compound & space group & functional & result \\
\hline
Na$_6$OSe$_2$ & P$\bar{3}$m1, trigonal & r²SCAN & nearest neighbours (Na–O) 2.25 Å; nearest neighbours (Na–Se) 3.01 Å \\
SrMn3(AsO4)3 & Imma & r2SCAN+U & nearest neighbours (As–O) 1.67 Å; nearest neighbours (Mn–O) 1.95 Å; nearest neighbours (Sr–O) 2.64 Å \\
Zr$_6$PdP$_2$ & P$\bar{6}$2m, hexagonal & r²SCAN & nearest neighbours (Zr–Pd) 2.67 Å; nearest neighbours (Zr–P) 2.77 Å \\
Ag$_7$Al$_2$ & P$\bar{3}$m1, trigonal & r²SCAN & nearest neighbours (Ag–Ag) 2.74 Å; nearest neighbours (Ag–Al) 2.74 Å \\
La2Rh4BiAs3 & P-4m2 & r²SCAN & nearest neighbours (Rh–As) 2.40 Å; nearest neighbours (Rh–Bi) 2.70 Å; nearest neighbours (La–As) 3.24 Å \\
Ca$_2$Ir$_2$Ga & Immm, orthorhombic & r²SCAN & nearest neighbours (Ir–Ga) 2.54 Å; nearest neighbours (Ca–Ir) 3.00 Å \\
LaNi$_3$Cu & Imma, orthorhombic & r²SCAN & nearest neighbours (Ni–Ni) 2.35 Å; nearest neighbours (Ni–Cu) 2.38 Å; nearest neighbours (La–Ni) 2.97 Å \\
yttrium orthochromite (YCrO$_3$) & C2/c, monoclinic & r2SCAN+U & nearest neighbours (Cr–O) 1.94 Å; nearest neighbours (Y–O) 2.22 Å \\
CsCoIO$_6$ & P312, trigonal & r²SCAN & nearest neighbours (Co–O) 1.87 Å; nearest neighbours (I–O) 1.90 Å; nearest neighbours (Cs–O) 3.04 Å \\
Ta$_3$Cr$_3$C & Fd$\bar{3}$m, cubic & r²SCAN & nearest neighbours (Ta–C) 2.17 Å; nearest neighbours (Cr–Cr) 2.45 Å \\
Co$_3$Pt$_5$ & Cmmm, orthorhombic & r²SCAN & nearest neighbours (Co–Pt) 2.63 Å; nearest neighbours (Pt–Pt) 2.71 Å \\
CrSeCl & P3m1, trigonal & r2SCAN+rVV10 & nearest neighbours (Cr–Se) 2.46 Å; nearest neighbours (Cr–Cl) 2.49 Å \\
C10H16MoN6 & P-1 & r2SCAN+rVV10 & nearest neighbours (C–H) 1.09 Å; nearest neighbours (C–N) 1.32 Å; nearest neighbours (Mo–Mo) 2.11 Å \\
RaCuFeCmO$_5$ & P4mm, tetragonal & r2SCAN+U & nearest neighbours (Fe–O) 1.84 Å; nearest neighbours (Cu–O) 1.98 Å; nearest neighbours (Cm–O) 2.46 Å; nearest neighbours (Ra–O) 2.81 Å \\
K$_2$HgCdBr$_6$ & R3, rhombohedral & r2SCAN+rVV10 & nearest neighbours (Cd–Br) 2.73 Å; nearest neighbours (Hg–Br) 2.77 Å; nearest neighbours (K–Br) 3.23 Å \\
Zr2Rh & I4/mcm & r²SCAN & nearest neighbours (Zr–Rh) 2.80 Å \\
BiMgCrO5 & P21/c & r2SCAN+U & nearest neighbours (Cr–O) 1.68 Å; nearest neighbours (Mg–O) 2.02 Å; nearest neighbours (Bi–O) 2.15 Å \\
C15H16Cl4S2Sn & C2/c & r2SCAN+rVV10 & nearest neighbours (C–H) 1.08 Å; nearest neighbours (C–C) 1.39 Å; nearest neighbours (C–S) 1.77 Å; nearest neighbours (Sn–Cl) 2.41 Å \\
LiAg$_2$MnCl$_6$ & P1, triclinic & r2SCAN+U & nearest neighbours (Li–Cl) 2.38 Å; nearest neighbours (Mn–Cl) 2.43 Å; nearest neighbours (Ag–Cl) 2.49 Å \\
Sc$_4$Pd$_3$Sn & R$\bar{3}$m, rhombohedral & r²SCAN & nearest neighbours (Sc–Pd) 2.74 Å; nearest neighbours (Sc–Sn) 2.97 Å \\
Cu$_5$Au$_2$Ga$_2$ & P$\bar{1}$, triclinic & r²SCAN & nearest neighbours (Cu–Ga) 2.43 Å; nearest neighbours (Cu–Cu) 2.46 Å; nearest neighbours (Au–Ga) 2.57 Å \\
Rb$_3$SnCl$_6$ & P2$_1$/c, monoclinic & r2SCAN+rVV10 & nearest neighbours (Sn–Cl) 2.61 Å; nearest neighbours (Rb–Cl) 3.15 Å \\
Nb$_2$RuSi$_2$ & P4/mbm, tetragonal & r²SCAN & nearest neighbours (Ru–Si) 2.36 Å; nearest neighbours (Nb–Si) 2.68 Å \\
Pt$_8$Zn$_2$Ge & C2/m, monoclinic & r²SCAN & nearest neighbours (Pt–Ge) 2.50 Å; nearest neighbours (Pt–Zn) 2.53 Å \\